DFT results

V$_2$WMoSi$_8$ (space group P2/m), Ti$_\text{V}$ (site 2 of 2), 1/4 substitution by DFT-PBEsol → substitution energy E$_{sub}$ 0.05 eV
MgSc2CSb (space group P2/m), Cl substituting for C, 1 in 6 by DFT-r2SCAN → substitution energy E$_{sub}$ 1.52 eV